DFT results

Sr<sub>4</sub>Pt<sub>3</sub>Cu in Pmm2, orthorhombic by r2SCAN meta-GGA => V<sub>zz</sub> at the Cu nucleus 4.54 ×10²¹ V/m², Cu quadrupolar asymmetry parameter η<sub>Q</sub> 0.90, size of the Cu NMR quadrupolar coupling C<sub>Q</sub> 24.2 MHz, maximum copper nuclear quadrupole resonance (NQR) frequency 13.6 MHz